* rhombohedral MgPd4ScSn2 (#166), (11-20) facet, 9.1 Å thin film: HSE06 theoretical VBM–CBM gap 0.0 eV
* orthorhombic KNbO3: LC-ωPBE theoretical maximum bandgap in the neighbourhood of the Fermi energy 9.079 eV, theoretical gap between the highest occupied and lowest unoccupied levels 9.079 eV
* SrZrPI (R3m), (11-20) surface, 8.1 Å film: HSE12s (remark: doubtful: this k-mesh is coarse for a metal) ionisation energy 2.3 eV
* Zr2Ti3NbN6 (Pm): r2SCAN mean density of states in a window of roughly ±0.4 eV centred on E_F 0.388 states/eV per atom
* Y3Ni8Ag (R3m), Sr substituting for Y (next to 12 Ni and 4 Y), 1 in 9: r2SCAN substitution energy 1.7 eV
* orthorhombic Al2La3O9Ti (#65), neutral vacancy on the Al sublattice (VAl), supercell size: 30 atoms, reference: pure elements: PBEsol defect formation enthalpy ΔH_f 5.9 eV
* beta-As2Te3 (R-3m), Ta substituting for As, 1 in 14: rVV10 (remark: doubtful: the moment doesn't fit the electron count, so bands are partly filled on this k-mesh) total magnetic moment per cell 1.665 μB, largest atomic spin magnetic moment 0.578 μB
* tetragonal CdLiPSe4 (#82): r2SCAN hole effective mass m_h* harmonically averaged over directions 0.824 m_0
* rhombohedral AsLaSeSr (#160), P substitutional on Se (PSe), site fraction 1/7: HSE06 (remark: doubtful) total magnetic moment per cell 0.500 μB, largest atomic spin magnetic moment 0.090 μB
* ZnAs2 (I4122), neutral As vacancy, 24-atom cell: r2SCAN mean outward NN displacement Δr around the defect -0.034 Å, maximum host-atom displacement 0.595 Å
* orthorhombic Co2LaNSi (#63): PBEsol ν (Hill average) 0.290, v_L (polycrystal) 6.194 km/s, aggregate shear-wave velocity V_S 3.371 km/s, θ_D from elastic constants 469.7 K
* hexagonal SSeTlY (#186): HSE06 theoretical VBM–CBM gap 1.9 eV
* orthorhombic Au3InNi8Zn4 (#71): r2SCAN average bond length from In to its 12 closest atoms 2.649 Å
* Nb2TaMo (Fm-3m): r2SCAN cell length a 6.517 Å, density ρ 11.10 g/cm3, average nearest-neighbor distance 2.822 Å, average bond length from Ta to its 8 closest atoms 2.822 Å
* LaPdGaN (P4/nmm): r2SCAN cell length a 3.930 Å, c lattice constant 9.104 Å
* orthorhombic Lu4O4S3 (#38): r2SCAN heat of formation -3.1 eV atom⁻¹
* tetragonal Hf3Te2 (#139): r2SCAN mean density of states in a window of roughly ±0.4 eV centred on E_F 0.517 states/eV per atom
* tetragonal CaGa2PdPt (#129), (100) facet, 4.1 Å thin film: r2SCAN+SOC surface energy γ 1.1 J m-2
* tetragonal Al4Co2Fe (#139), neutral Co-on-Al antisite defect (CoAl), 28 atoms/cell: TM mean density of states in a window of roughly ±0.4 eV centred on E_F 0.510 states/eV per atom, near-E_F spin polarization -11.21 %, total magnetic moment per cell 2.64 μB, largest atomic spin magnetic moment 1.753 μB
* Mn3Fe4 (R3): PBEsol mean density of states in a window of roughly ±0.4 eV centred on E_F 1.363 states/eV per atom, near-E_F spin polarization 40.33 %, largest atomic spin magnetic moment 2.091 μB
* Y3Te2S2 (C2/m): r2SCAN+rVV10 heat of formation -2.1 eV atom⁻¹
* orthorhombic PdV (#62), (110) facet, 3.9 Å thin film: HISS theoretical VBM–CBM gap 0.0 eV
* trigonal Al4Ga3InN8 (#156), Ge substitutional on Al (GeAl) (site 4 of 4), site fraction 1/12: MS0 (remark: doubtful: it includes the strain energy of another functional's geometry) substitution energy 3.8 eV
* SnS2 (R-3m), Ca substituting for Sn (site 2 of 2), 1 in 12: r2SCAN (remark: doubtful: the cell, or its vacuum, may be too small for this result) largest atomic spin magnetic moment 0.489 μB